Calculations on the (001) surface of Sc2CuS [Cmcm] (11.2 Å film) with r²SCAN yield a surface energy of 1.36 J/m2. Calculations on the (001) scheelite yttrium orthoniobate surface (8.2 Å slab) with SCAN+rVV10 (remark: doubtful: it includes the strain energy of another functional's geometry) yield a surface energy of 1.18 J/m2. Calculations on the (100) ScAgSe₂ surface [P2₁2₁2₁, orthorhombic] (6.0 Å slab) with GGA-PBEsol yield a surface energy of 0.62 J/m2. Calculations on a sheet of Hf4TiSSe9 with HSE yield a calculated largest spacing between adjacent energy levels near the Fermi level of 1.164 eV and a calculated gap between the highest occupied and lowest unoccupied levels of 1.164 eV. With HSE, we obtain for a neutral As vacancy (site 3 of 5) in Ga8P3As5 [R3m] (48-atom cell) (remark: doubtful) a M_tot per cell of 0.500 μ_B and a max. atomic spin moment ms of 0.053 μ_B. With MS0, we obtain for BiAlTe3 [P21/m] (remark: doubtful: it includes the strain energy of another functional's geometry) an E_f of -0.26 eV per atom. Calculations on MgFeO2 [P4/mmm] with mBEEF yield a net spin moment of 1.00 μB/atom. Calculations on a neutral In-on-Ca antisite in Ca2Pt3InGa4 [P-4m2] (30-atom cell) with HISS yield an average DOS within approximately ±0.4 eV of the Fermi level of 0.352 states/eV per atom. Calculations on a neutral Xe interstitial in ZrPtAl [P-62c] (36-atom cell, from the pure elements) with HSE (remark: doubtful: it includes the strain energy of another functional's geometry) yield a defect formation energy of 10.78 eV. Calculations on Ni₂Nb₄S₈Te₃Se [P1, triclinic] with HISS+SOC (remark: doubtful: it includes the strain energy of another functional's geometry) yield an energy of mixing ΔE_mix (reference states: NiNb₂S₄Se₂ and NiNb₂S₄Te₂, both in space group C2/m) of -1.083 meV atom⁻¹. With GW (G0W0@HSE06), we obtain for KB3H8 [Cmcm] a calculated largest spacing between adjacent energy levels near the Fermi level of 8.934 eV and a calculated gap between the highest occupied and lowest unoccupied levels of 8.934 eV. Calculations on a thin (112̄0)-oriented layer of RbMgCrBr₆ (thickness ≈ 10 Å, I substituted for the outermost Br) with sX-LDA yield an E_vac − E_CBM of 5.60 eV. With GGA-PBEsol, we obtain for Ti5MoCo4 [P4/mmm] an average DOS within approximately ±0.4 eV of the Fermi level of 1.063 states/eV per atom. With r²SCAN, we obtain for Fe substituting for Ir in Ir2NiGa [Fm-3m] (1 in 16) a substitutional energy of -0.17 eV. With vdW-DF-cx, we obtain for a substitutional molybdenum impurity at the tungsten site (MoW) (next to 8 Nb) in TaNb₃W₄ [Pmmm, orthorhombic] (with 25% molybdenum) an average DOS within approximately ±0.4 eV of the Fermi level of 0.714 states/eV per atom. Calculations on the (112̄0) aluminium surface [R3̄m, rhombohedral] (11.4 Å slab) with GGA-PBEsol yield a work function of 4.17 eV. In experiments on Al (phase not stated), the work function is 4.28 eV (polycrystal or average over low-index faces). Calculations on TiV₆Mo₅ [Cmmm, orthorhombic] with PET-OMat-S (machine-learned potential) yield a Voigt–Reuss–Hill shear modulus of 34.36 GPa, a modulus of elasticity (Hill average) of 97.45 GPa, a Poisson's ratio (Voigt–Reuss–Hill average) of 0.418, a longitudinal acoustic velocity (polycrystalline average) of 5.555 km/s, a S-wave velocity of the polycrystalline material of 2.082 km/s and a Debye temperature from elastic constants of 288.2 K. With r2SCAN+SOC, we obtain for a neutral germanium antisite on the nitrogen site (GeN) (site 2 of 2) in Zr₈Ge₂C₃N₃ [P3̄m1, trigonal] (supercell size: 48 atoms, reference: pure elements) a defect formation energy of 4.60 eV. Calculations on Ta substituting for Y in YPt2Cu [I4/mmm] (1 in 8) with PET-OMat-S (machine-learned potential) yield a substitutional energy of 0.76 eV. Calculations on La₂Fe₂CoPtB₄ [C222, orthorhombic] with GGA-PBEsol (remark: doubtful: it relaxed to a cell whose proportions differ from the given one's by over 8%) yield a longitudinal acoustic velocity (polycrystalline average) of 5.503 km/s, a S-wave velocity of the polycrystalline material of 3.157 km/s and a Debye temperature from elastic constants of 436.4 K. With SCAN+rVV10, we obtain for FeTa₂S₆ [C2/m, monoclinic] an average DOS within approximately ±0.2 eV of the Fermi level of 0.150 states/eV per atom, a spin polarization near the Fermi level of -23.77 % and a max. atomic spin moment ms of 2.362 μ_B. Calculations on a substitutional bismuth impurity at the tin site (BiSn) (site 4 of 6) in AuCuInSn₃ [P3m1, trigonal] (1 of 18 replaced) with optPBE-vdW yield an average DOS within approximately ±0.4 eV of the Fermi level of 0.389 states/eV per atom. With MS1, we obtain for Nb₂CuAl₃ [R3̄m, rhombohedral] a calculated gap between the highest occupied and lowest unoccupied levels of 0.000 eV. Calculations on the (112̄0) CaTlSbCl₆ surface [P312, trigonal] (7.0 Å slab) with HSE yield a calculated smallest valence-to-conduction band gap at the same k-point of 4.272 eV.